Simulation summary

Li2CdSiSe4 in Pna21, #33 was studied in HSE06, where its calculated band gap equals 3.26 eV.
Within r2SCAN, a neutral O vacancy (V_O) in InAlO3 in P63/mmc, #194 (O-rich) is found to have a formation energy of 4.97 eV.